Computed values

ZrMnCoSn (space group F4̄3m)
functional: HSE06
computed smallest valence-to-conduction band gap at the same k-point: 1.483 eV
shear modulus (VRH average): 121.1 GPa
E_VRH: 297.0 GPa
stiffness matrix element C11: 337.4 GPa
stiffness matrix element C12: 102.6 GPa
stiffness matrix element C44: 123.6 GPa